Q: What does r2SCAN + T-matrix and Boltzmann transport give for Ru_Ga in zinc-blende gallium monoarsenide ([defect] = 1×10²⁰ cm⁻³, q = +1, ignoring scattering from mobile carriers) (remark: this method missed its lab check on dopants that give free carriers)?
A: The average defect scattering rate of 0.5 THz phonons from mass contrast alone is 0.0023 ns⁻¹, the average defect scattering rate of 1 THz phonons from mass contrast alone is 0.049 ns⁻¹, the average defect scattering rate of 1.5 THz phonons from mass contrast alone is 0.47 ns⁻¹, the average defect scattering rate of 2 THz phonons from mass contrast alone is 4.8 ns⁻¹, the average defect scattering rate of 3 THz phonons from mass contrast alone is 5.5 ns⁻¹ and the average defect scattering rate of 4 THz phonons from mass contrast alone is 1.1 ns⁻¹.

Task: estimate the HSE06 (partly with r2SCAN force constants) + T-matrix and Boltzmann transport result for Ge_Al in sapphire (aluminum(III) oxide) (q = -3, Ge relaxed off-site, no electron–phonon scattering, defect density 1e20 cm⁻³) (remark: the same calculation in r2SCAN missed its lab check on dopants that give free carriers).
Answer: average defect scattering rate of 2 THz phonons from mass contrast alone 0.25 ns⁻¹, average defect scattering rate of 3 THz phonons from mass contrast alone 1.7 ns⁻¹, average defect scattering rate of 4 THz phonons from mass contrast alone 8.5 ns⁻¹, average defect scattering rate of 6 THz phonons from mass contrast alone 140 ns⁻¹, average defect scattering rate of 8 THz phonons from mass contrast alone 84 ns⁻¹ and average defect scattering rate of 12 THz phonons from mass contrast alone 38 ns⁻¹

Task: estimate the HSE06 (partly with r2SCAN force constants) + T-matrix and Boltzmann transport result for Sn_Ga in monoclinic gallium sesquioxide (octahedral Ga position, defect charge +1, N_defect = 1 x 10^20 cm^-3, carrier scattering of phonons omitted) (remark: the same calculation in r2SCAN missed its lab check on dopants that give free carriers; the longest shear waves are probably too slow).
Answer: average defect scattering rate of 1 THz phonons from mass contrast alone 0.042 ns⁻¹

Q: What does r2SCAN + T-matrix and Boltzmann transport give for Ge_Al in wurtzite aluminium nitride ([defect] = 1×10²⁰ cm⁻³, q = -1, ignoring scattering from mobile carriers) (remark: this method missed its lab check on dopants that give free carriers)?
A: The average defect scattering rate of 2 THz phonons from mass contrast alone is 0.38 ns⁻¹, the average defect scattering rate of 3 THz phonons from mass contrast alone is 2.5 ns⁻¹, the average defect scattering rate of 4 THz phonons from mass contrast alone is 13 ns⁻¹, the average defect scattering rate of 6 THz phonons from mass contrast alone is 160 ns⁻¹, the average defect scattering rate of 8 THz phonons from mass contrast alone is 60 ns⁻¹ and the average defect scattering rate of 12 THz phonons from mass contrast alone is 55 ns⁻¹.

Q: What does HSE06 (partly with r2SCAN force constants) + T-matrix and Boltzmann transport give for Se_Ge in zinc-blende Ge0.5Si0.5 (F-43m) (ordered structure, +2 charge state, defect concentration 1×10²⁰ cm⁻³, electron-phonon scattering neglected) (remark: the same calculation in r2SCAN missed its lab check on dopants that give free carriers; from a small supercell, whose images affect the defect strongly; the real, disordered material conducts heat much less well)?
A: The average defect scattering rate of 0.5 THz phonons from mass contrast alone is 7.2e-05 ns⁻¹, the average defect scattering rate of 1 THz phonons from mass contrast alone is 0.0013 ns⁻¹, the average defect scattering rate of 1.5 THz phonons from mass contrast alone is 0.0077 ns⁻¹, the average defect scattering rate of 2 THz phonons from mass contrast alone is 0.035 ns⁻¹, the average defect scattering rate of 3 THz phonons from mass contrast alone is 0.58 ns⁻¹ and the average defect scattering rate of 4 THz phonons from mass contrast alone is 0.71 ns⁻¹.

Task: estimate the PBEsol (partly with r2SCAN force constants) + T-matrix and Boltzmann transport result for Mg_Be in wurtzite beryllium monoxide (neutral defects at 1e20 cm⁻³) (remark: the same calculation in r2SCAN missed its lab check).
Answer: average defect scattering rate of 3 THz phonons from mass contrast alone 0.17 ns⁻¹, average defect scattering rate of 4 THz phonons from mass contrast alone 0.61 ns⁻¹, average defect scattering rate of 6 THz phonons from mass contrast alone 4.8 ns⁻¹, average defect scattering rate of 8 THz phonons from mass contrast alone 31 ns⁻¹, average defect scattering rate of 12 THz phonons from mass contrast alone 41 ns⁻¹ and average defect scattering rate of 16 THz phonons from mass contrast alone 65 ns⁻¹

Q: What does PBEsol (partly with r2SCAN force constants) + T-matrix and Boltzmann transport give for Ta on Zn's site in ZnInGaO4 (R3m) (ordered model, charge +3, no free-carrier scattering, 1e20 defects/cm³) (remark: the same calculation in r2SCAN missed its lab check on dopants that give free carriers; the real, disordered material conducts heat much less well)?
A: The average defect scattering rate of 0.5 THz phonons from mass contrast alone is 0.019 ns⁻¹, the average defect scattering rate of 1 THz phonons from mass contrast alone is 0.40 ns⁻¹, the average defect scattering rate of 1.5 THz phonons from mass contrast alone is 3.6 ns⁻¹, the average defect scattering rate of 2 THz phonons from mass contrast alone is 54 ns⁻¹, the average defect scattering rate of 3 THz phonons from mass contrast alone is 54 ns⁻¹ and the average defect scattering rate of 4 THz phonons from mass contrast alone is 35 ns⁻¹.

Q: What does HSE06 (partly with r2SCAN force constants) + T-matrix and Boltzmann transport give for Al_C in 4H-carborundum (4H, C(h) site, charge state +1, 2 unpaired electrons, free-carrier scattering neglected, defect concentration 1×10²⁰ cm⁻³) (remark: the same calculation in r2SCAN missed its lab check on dopants that give free carriers; leaves out scattering by the defect's spin or reorientation; from a small supercell, whose images affect the defect strongly)?
A: The average defect scattering rate of 2 THz phonons from mass contrast alone is 0.021 ns⁻¹, the average defect scattering rate of 3 THz phonons from mass contrast alone is 0.11 ns⁻¹, the average defect scattering rate of 4 THz phonons from mass contrast alone is 0.38 ns⁻¹, the average defect scattering rate of 6 THz phonons from mass contrast alone is 2.5 ns⁻¹, the average defect scattering rate of 8 THz phonons from mass contrast alone is 16 ns⁻¹ and the average defect scattering rate of 12 THz phonons from mass contrast alone is 11 ns⁻¹.

Task: estimate the HSE06 (partly with r2SCAN force constants) + T-matrix and Boltzmann transport result for P_O in bixbyite diindium trioxide (Ia-3) (1×10²⁰ cm⁻³ defects in the +5 charge state, P displaced on relaxation into an interstitial–vacancy-like pair, without phonon–carrier scattering) (remark: the same calculation in r2SCAN missed its lab check on dopants that give free carriers; rough, as an atom is too loosely held to be harmonic).
Answer: average defect scattering rate of 0.5 THz phonons from mass contrast alone 0.00025 ns⁻¹, average defect scattering rate of 1 THz phonons from mass contrast alone 0.0038 ns⁻¹, average defect scattering rate of 1.5 THz phonons from mass contrast alone 0.019 ns⁻¹, average defect scattering rate of 2 THz phonons from mass contrast alone 0.059 ns⁻¹, average defect scattering rate of 3 THz phonons from mass contrast alone 0.23 ns⁻¹ and average defect scattering rate of 4 THz phonons from mass contrast alone 0.29 ns⁻¹

Task: estimate the HSE06 (partly with r2SCAN force constants) + T-matrix and Boltzmann transport result for Gd_In in zinc-blende indium monophosphide (neutral defects at 1e20 cm⁻³) (remark: the same calculation in r2SCAN missed its lab check).
Answer: average defect scattering rate of 0.5 THz phonons from mass contrast alone 0.0066 ns⁻¹, average defect scattering rate of 1 THz phonons from mass contrast alone 0.17 ns⁻¹, average defect scattering rate of 1.5 THz phonons from mass contrast alone 2.6 ns⁻¹, average defect scattering rate of 2 THz phonons from mass contrast alone 13 ns⁻¹ and average defect scattering rate of 3 THz phonons from mass contrast alone 7.4 ns⁻¹

Q: What does r2SCAN + T-matrix and Boltzmann transport give for Hf_Zn in wurtzite zinc monoxide (P6_3mc) ([defect] = 1×10²⁰ cm⁻³, q = +2, ignoring scattering from mobile carriers) (remark: this method missed its lab check on dopants that give free carriers; the change in the bonds probably reaches beyond the atoms calculated)?
A: The average defect scattering rate of 1.5 THz phonons from mass contrast alone is 6.5 ns⁻¹, the average defect scattering rate of 2 THz phonons from mass contrast alone is 53 ns⁻¹, the average defect scattering rate of 3 THz phonons from mass contrast alone is 29 ns⁻¹ and the average defect scattering rate of 4 THz phonons from mass contrast alone is 25 ns⁻¹.

Task: estimate the PBEsol (partly with r2SCAN force constants) + T-matrix and Boltzmann transport result for B_N in β-trisilicon tetranitride (N 2c site on the threefold axis, neutral charge state, B relaxed off-site, defect concentration 1 × 10²⁰ cm⁻³) (remark: the same calculation in r2SCAN missed its lab check; this method makes the pure crystal's conductivity far too high).
Answer: average defect scattering rate of 2 THz phonons from mass contrast alone 0.0020 ns⁻¹, average defect scattering rate of 3 THz phonons from mass contrast alone 0.012 ns⁻¹, average defect scattering rate of 4 THz phonons from mass contrast alone 0.025 ns⁻¹, average defect scattering rate of 6 THz phonons from mass contrast alone 0.18 ns⁻¹, average defect scattering rate of 8 THz phonons from mass contrast alone 0.94 ns⁻¹ and average defect scattering rate of 12 THz phonons from mass contrast alone 8.3 ns⁻¹

Task: estimate the PBEsol (partly with r2SCAN force constants) + T-matrix and Boltzmann transport result for Ge_Al in zinc-blende aluminium arsenide (F-43m) ([defect] = 1×10²⁰ cm⁻³, q = +1, ignoring scattering from mobile carriers) (remark: the same calculation in r2SCAN missed its lab check on dopants that give free carriers).
Answer: average defect scattering rate of 0.5 THz phonons from mass contrast alone 0.0076 ns⁻¹, average defect scattering rate of 1 THz phonons from mass contrast alone 0.16 ns⁻¹, average defect scattering rate of 1.5 THz phonons from mass contrast alone 1.4 ns⁻¹, average defect scattering rate of 2 THz phonons from mass contrast alone 13 ns⁻¹, average defect scattering rate of 3 THz phonons from mass contrast alone 16 ns⁻¹ and average defect scattering rate of 4 THz phonons from mass contrast alone 13 ns⁻¹

Task: estimate the HSE06 (partly with r2SCAN force constants) + T-matrix and Boltzmann transport result for Ti_B in zinc-blende boron monophosphide (F-43m) (q = +1, Ti relaxed off-site, no electron–phonon scattering, defect density 1e20 cm⁻³) (remark: the same calculation in r2SCAN missed its lab check on dopants that give free carriers; from a small supercell, whose images affect the defect strongly).
Answer: average defect scattering rate of 1.5 THz phonons from mass contrast alone 0.051 ns⁻¹, average defect scattering rate of 2 THz phonons from mass contrast alone 0.17 ns⁻¹, average defect scattering rate of 3 THz phonons from mass contrast alone 1.1 ns⁻¹, average defect scattering rate of 4 THz phonons from mass contrast alone 4.9 ns⁻¹, average defect scattering rate of 6 THz phonons from mass contrast alone 89 ns⁻¹ and average defect scattering rate of 8 THz phonons from mass contrast alone 77 ns⁻¹

Q: What does r2SCAN + T-matrix and Boltzmann transport give for Y_C in carbon (Fd-3m) (charge state q = 0, spin S = 1/2, defect density 1×10²⁰ cm⁻³) (remark: this method missed its lab check; leaves out scattering by the defect's spin or reorientation; rough, as a distortion around the defect is nearly unstable)?
A: The average defect scattering rate of 4 THz phonons from mass contrast alone is 2.7 ns⁻¹, the average defect scattering rate of 6 THz phonons from mass contrast alone is 29 ns⁻¹, the average defect scattering rate of 8 THz phonons from mass contrast alone is 410 ns⁻¹, the average defect scattering rate of 12 THz phonons from mass contrast alone is 160 ns⁻¹, the average defect scattering rate of 16 THz phonons from mass contrast alone is 67 ns⁻¹ and the average defect scattering rate of 24 THz phonons from mass contrast alone is 76 ns⁻¹.

Task: estimate the HSE06 (partly with r2SCAN force constants) + T-matrix and Boltzmann transport result for P_As in c-boron monoarsenide (neutral defects at 1e20 cm⁻³) (remark: the same calculation in r2SCAN missed its lab check).
Answer: average defect scattering rate of 1.5 THz phonons from mass contrast alone 0.070 ns⁻¹, average defect scattering rate of 2 THz phonons from mass contrast alone 0.22 ns⁻¹, average defect scattering rate of 3 THz phonons from mass contrast alone 1.2 ns⁻¹, average defect scattering rate of 4 THz phonons from mass contrast alone 4.3 ns⁻¹, average defect scattering rate of 6 THz phonons from mass contrast alone 30 ns⁻¹ and average defect scattering rate of 8 THz phonons from mass contrast alone 52 ns⁻¹

Task: estimate the PBEsol (partly with r2SCAN force constants) + T-matrix and Boltzmann transport result for Ge_Ga in wurtzite gallium mononitride (P6_3mc) ([defect] = 1×10²⁰ cm⁻³, q = +1, ignoring scattering from mobile carriers) (remark: the same calculation in r2SCAN missed its lab check on dopants that give free carriers).
Answer: average defect scattering rate of 1 THz phonons from mass contrast alone 8.6e-05 ns⁻¹, average defect scattering rate of 1.5 THz phonons from mass contrast alone 0.00046 ns⁻¹, average defect scattering rate of 2 THz phonons from mass contrast alone 0.0016 ns⁻¹, average defect scattering rate of 3 THz phonons from mass contrast alone 0.010 ns⁻¹, average defect scattering rate of 4 THz phonons from mass contrast alone 0.070 ns⁻¹ and average defect scattering rate of 6 THz phonons from mass contrast alone 0.22 ns⁻¹

Q: What does HSE06 (partly with r2SCAN force constants) + T-matrix and Boltzmann transport give for As on N's site in BN (F-43m) (neutral, 1e20 defects/cm³) (remark: the same calculation in r2SCAN missed its lab check)?
A: The average defect scattering rate of 3 THz phonons from mass contrast alone is 0.61 ns⁻¹, the average defect scattering rate of 4 THz phonons from mass contrast alone is 2.4 ns⁻¹, the average defect scattering rate of 6 THz phonons from mass contrast alone is 24 ns⁻¹, the average defect scattering rate of 8 THz phonons from mass contrast alone is 260 ns⁻¹, the average defect scattering rate of 12 THz phonons from mass contrast alone is 150 ns⁻¹ and the average defect scattering rate of 16 THz phonons from mass contrast alone is 72 ns⁻¹.

Q: What does PBEsol (partly with r2SCAN force constants) + T-matrix and Boltzmann transport give for C_Ga in 3C-gallium monophosphide (q = -1, C relaxed off-site, no electron–phonon scattering, defect density 1e20 cm⁻³) (remark: the same calculation in r2SCAN missed its lab check on dopants that give free carriers; from a small supercell, whose images affect the defect strongly)?
A: The average defect scattering rate of 0.5 THz phonons from mass contrast alone is 0.0074 ns⁻¹, the average defect scattering rate of 1 THz phonons from mass contrast alone is 0.12 ns⁻¹, the average defect scattering rate of 1.5 THz phonons from mass contrast alone is 0.67 ns⁻¹, the average defect scattering rate of 2 THz phonons from mass contrast alone is 2.6 ns⁻¹ and the average defect scattering rate of 3 THz phonons from mass contrast alone is 25 ns⁻¹.

Task: estimate the r2SCAN + T-matrix and Boltzmann transport result for N_O in B1 magnesium monoxide (charge state q = 0, spin S = 1/2, defect density 1×10²⁰ cm⁻³) (remark: this method missed its lab check; leaves out scattering by the defect's spin or reorientation; the change in the bonds probably reaches beyond the atoms calculated).
Answer: average defect scattering rate of 2 THz phonons from mass contrast alone 0.00055 ns⁻¹, average defect scattering rate of 3 THz phonons from mass contrast alone 0.0026 ns⁻¹, average defect scattering rate of 4 THz phonons from mass contrast alone 0.0078 ns⁻¹, average defect scattering rate of 6 THz phonons from mass contrast alone 0.033 ns⁻¹, average defect scattering rate of 8 THz phonons from mass contrast alone 0.050 ns⁻¹ and average defect scattering rate of 12 THz phonons from mass contrast alone 3.4 ns⁻¹